Compound & Space group & Case & Functional & Remark & Result \\
\hline
monoclinic RbGaP & C2/m, no. 12 & - & rMS-RPBEl & - & mean electron effective mass 0.26 m_e \\
cubic ZrMnIrGe & F-43m, no. 216 & - & HSE06 & - & hole mass (harmonic mean over directions) 0.295 m_e \\
trigonal Sc3Pt3CuGe2 & P31m, no. 157 & Zr_Sc, on 1 of 9 sublattice sites & PBEsol & - & density of states within about 0.4 eV of the Fermi level 0.545 states/eV per atom \\
tetragonal Ta5Rh4Pt & P4/mmm, no. 123 & - & BEEF-vdW & doubtful: it includes the strain energy of another functional's geometry & formation energy -0.47 eV/atom \\
monoclinic Ga2AlAsSe3 & Cm, no. 8 & Hg_Al, on 1 of 6 sublattice sites & LDA & - & calculated gap between filled and empty levels 0.000 eV \\
orthorhombic BaIn & Cmcm, no. 63 & (010) surface, 6.2 Å slab & r2SCAN & doubtful & density of states within about 0.2 eV of the Fermi level 0.427 states/eV per atom \\
In6PAs5 & R3 & - & B3LYP & - & calculated band gap 0.76 eV \\
SmAsTe & Pnma & - & PBEsol & - & net magnetic moment 1.75 μB/atom \\
α-cristobalite BeF2 & - & (001) surface, 6.6 Å slab & TPSS & - & electron affinity 2.03 eV \\
orthorhombic RbLiCl2 & Cmcm, no. 63 & (100) surface, 10.2 Å slab & HSE06 & - & ionization energy 7.18 eV \\
tetragonal NaReO4 & I4_1/a, no. 88 & (001) surface, 8.7 Å slab & PBEsol & - & ionization energy 8.04 eV \\
monoclinic Mg2AgInS4 & Cm, no. 8 & - & PBEsol & - & shear modulus (Hill average) 15.79 GPa; Young's modulus (Hill average) 43.24 GPa; Poisson's ratio (Hill average) 0.369; longitudinal speed of sound in a polycrystal 4.611 km/s; transverse speed of sound in a polycrystal 2.099 km/s \\